{"compound": "o-zirconium(IV) nitride", "system": "lithium in an interstitial position (Liᵢ)", "method": "r²SCAN", "remark": "may include the filling of a band", "single-atom lithium binding energy in the host [eV]": -0.50, "insertion voltage for a single Li atom [V]": -0.50}
{"compound": "ludwigite-type Ni₂CrO₂(BO₃)", "method": "r2SCAN+U", "maximum local moment m_max [Bohr magnetons]": 2.44, "magnetization [T]": 0.00, "FM stabilisation energy against the most favourable competing order [meV per magnetic atom]": -22}
{"compound": "Bi₈SnGe₇Se₂₀", "space_group": "P3m1, no. 156", "method": "r2SCAN+rVV10", "net magnetization [μ_B/atom]": 0.00}
{"compound": "Hf₄Mn₂In₅", "space_group": "P2/m, no. 10", "method": "r²SCAN", "computed bandgap [eV]": 0.00}
{"compound": "Ba3Ta2O8", "space_group": "R-3m", "method": "HSE06", "volume [Å³ per atom]": 17.6}
{"compound": "K2AuSb", "space_group": "Cmcm", "method": "r²SCAN", "volumetric mass density [g/cm^3]": 4.85, "energy relative to the most stable decomposition products [meV per atom]": -43, "cohesive energy [eV atom⁻¹]": 2.53}
{"compound": "Hf2OsRh", "space_group": "Fm-3m", "system": "(331) surface", "method": "r²SCAN", "surface energy σ [J/m^2]": 2.14}
{"compound": "LaCo₂GeN", "space_group": "Cmcm, no. 63", "method": "r²SCAN", "net magnetization [μ_B/atom]": 0.00}